Computed values

SnTaTi2 in P42/mmc was studied in DFT-HSE06, where its density of states N(E) averaged over approximately EF ± 0.4 eV equals 1.120 states/eV per atom.
The (100) facet of Ru2YCP in Cmcm (7.5 Å film) was studied in HSE03, where its density of states N(E) averaged over approximately EF ± 0.2 eV equals 0.567 states/eV per atom.
Within SOGGA, Zr6CN2 in P-31m is found to have a density of states N(E) averaged over approximately EF ± 0.2 eV of 1.021 states/eV per atom.
The (110) facet of NiCo2Fe3 in P4mm (5.2 Å film) was studied in DFT-PBEsol, where its surface energy per unit area equals 2.77 J/m^2.
Ba2Ir2BSn2 in C2/m was studied in vdW-DF3-opt1, where its density of states N(E) averaged over approximately EF ± 0.4 eV equals 0.436 states/eV per atom.
In5P2Sb3 in Immm was studied in DFT-PBEsol, where its bulk modulus B0 equals 63 GPa.
TaZr3Ca4N8 in R-3m was studied in DFT (LDA), where its density of states N(E) averaged over approximately EF ± 0.4 eV equals 0.131 states/eV per atom.
Within DFT-PBEsol, the (11-20) facet of Cu4AgPt2 in R3m (4.0 Å film) is found to have a surface energy per unit area of 1.96 J/m^2.
The (010) surface of NaCdAs in Pnma (8.9 Å film) was studied in DFT-HSE06, where its valence band maximum below the vacuum level equals 4.15 eV.
The (110) facet of Ni2Co2GeSi3 in Fmm2 (11.0 Å film) was studied in DFT-HSE06 (remark: doubtful), where its workfunction equals 4.65 eV.
Within DFT-PBEsol, Hf on the Sr site (11-fold site) in Bi2PtSr6 in P-62m (1 in 18) is found to have a ΔE_sub of 2.25 eV.
Within DFT-PBEsol, Cs2NiPdC4N4Br2 in I4/mmm (remark: doubtful) is found to have an average electron effective mass of 0.68 mₑ.